DFT results

the reaction RhCl(CO)2* → Rh(CO)2* + Cl* on Rh(111)
functional: rev-vdW-DF2
remark: this method missed its lab check
forward barrier E_a,fwd, referenced to the adsorbed reactant: 0.23 eV
transition-state level on the energy profile, with the gas-phase reactant as zero: -3.34 eV

reaction C6H6* → cyclo[CCHCHCHCHCH]* + H* on Si-terminated C54-TiSi2(111) precovered with 18.4 Si per nm², cell cross-section 1.36 nm^2
functional: r2SCAN+rVV10//rev-vdW-DF2
remark: the same calculation in rev-vdW-DF2 missed its lab check on clean surfaces' barriers; the surface itself rearranges; the layer rearranges into a lower form than its reference; an adsorbed state may be short-lived; the layer is metastable; only an estimate, as no saddle converged
forward barrier E_a,fwd, referenced to the adsorbed reactant: 0.70 eV
E_a of the reverse step, with the products adsorbed apart as the reference: 1.90 eV